Task: estimate the ωB97X-D3(BJ) result for gaseous MoOCl⁻ (triplet, anion of: chlorooxomolybdenum) (remark: a ground state's spin is unsure).
Answer: harmonic wave number ν̃ of vibration 1 of 3 in order of increasing energy 125 cm-1, harmonic wave number ν̃ of vibration 2 of 3 in order of increasing energy 341 cm-1 and harmonic wave number ν̃ of vibration 3 of 3 in order of increasing energy 990 cm-1